Computed values

## BaHfS4 (space group C2/c)
DFT (PBEsol) results
remark: doubtful: two programs disagree under PBEsol
CBM effective mass: 2.20 m_0

## LaMoN3 (space group P21/m)
DFT (PBEsol) results
CBM effective mass: 0.86 m_0